DFT results

An O atom (in C4H11O3Si; bonded to H and Si; accepting an H bond from O, donating an H bond to O) of the adsorbed product of the step O-Si(OEt)3* + H2O → O-Si(OH)(OEt)2* + EtOH (earlier: Si(OEt)4 binds at O-H and loses OEt as EtOH) on InGaZnO₄ (amorphous, 6.9 surface OH per nm²) (adsorbed at a surface density of 0.86 × 10¹⁴ per cm²) was studied in r2SCAN ΔSCF on r2SCAN+rVV10 geometries (remark: not checked against measurements; one small patch, and a learned potential made the glass; the surface is metastable, as it has a lower form; the product may have lower forms), where its ΔBE(O 1s) vs. gas-phase H₂O (reference O bonded to 2 H) equals -3.55 eV, its O 1s binding-energy shift excluding final-state relaxation, relative to O coordinated to 2 H in gaseous H₂O equals -0.83 eV and its final-state term of ΔBE(O 1s) vs. gas-phase H₂O (reference O bonded to 2 H) equals -2.72 eV.

Within DD-PBE0, amorphous gallium zinc oxide (2:1 Ga:Zn) with one O replaced by N (remark: a learned potential made the glass; not checked against measurements, and a related check on crystals missed) is found to have an O vacancy filling energy standard deviation across sites (½N₂ as the source, initial charge 0, final charge -1, Fermi energy at the CBM) of 0.55 eV and an O vacancy filling energy standard deviation across sites (½N₂ as the source, initial charge +2, final charge -1, Fermi energy at the CBM) of 0.82 eV.

Within HISS, Rh on Ga's site in zinc-blende GaP (F-43m) (net spin 2 μB at charge 0 and 3 μB at charge -1, in a metastable form at charge 0) (remark: such values missed their lab check) is found to have a vertical optical emission energy, conduction band to defect, charge 0 before capture of 1.37 eV, a vertical photoionisation energy for electron release from charge state -1 of 1.81 eV, a vertical photoluminescence energy for hole capture at charge -1 of 0.74 eV and a vertical photoionisation energy for hole release from charge state 0 of 1.17 eV.

interfacial C in the Ir(111)/N-TaN(0001) coincidence interface (N-terminated TaN, WC structure type) (interfacial solute density of one atom per 1.02 nm², 16:13 surface cells in coincidence at 13.9°, TaN side strained by 2.7% and 2.7%) was studied in PBEsol (remark: the same calculation in r2SCAN missed its lab check; an idealized interface, with no sites tried inside the TaN; the fracture surfaces are metastable), where its Rice-Wang embrittlement energy per solute atom, signed negative for embrittlers and positive for cohesion enhancers, solute ending up on the Ir fracture surface equals -1.16 eV.

Palladium incorporated on the silicon sublattice (Pd_{Si}) in orthorhombic IrSi (Pnma) was studied in r2SCAN, where its Bader charge on Pd equals -0.20 e, its μ(Pd) equals 0 Bohr magnetons, its defect relaxation volume equals 4.2 Å3, its d_min(Pd-Si) equals 2.56 Å and its d_min(Pd-Ir) equals 2.62 Å.

Within B3LYP-D4/C-PCM, the second transition state in the aqueous cleavage of the Si-O bond of Si(OH)2F-OH by HF with HCl (3 further explicit waters, etchant at 1 mol/L, its parts already together, associative path; at this point: H transfer) is found to have a Si–O distance to the leaving group of 1.732 Å and an imaginary frequency magnitude of 401 cm-1.

Within B3LYP-D4/C-PCM, the transition state in the aqueous cleavage of the W-N bond of WO2(OH)-NHWO2OH (a cluster model of the oxidised surface of a nitride of W) by water (3 further explicit waters, in pure water, hydrolysis; at this point: W-N breaks) is found to have a W–N distance to the leaving group of 3.584 Å and an imaginary frequency magnitude of 36 cm-1.

Within r2SCAN on r2SCAN+rVV10 geometries, a surface N atom (bonded to 3 Ga, and to W of the adsorbate; 0.2 Å above the adsorbate-free surface's top heavy atom) beside the adsorbed product of the step WF6 → WF5* + F* on clean (101̄0) surface of GaN (adsorbed at a surface density of 1.01 × 10¹⁴ per cm²) (remark: the product may have lower forms) is found to have a ground-state Bader charge of N of -1.50 e and an atoms-in-molecules (AIM) charge on N with the core vacancy present and its charge counted of -1.28 e.